First-principles data

## beta-quartz silicon dioxide
non-SCC DFTB (tight binding) results
energy relative to the P212121 structure: 1.73 meV/atom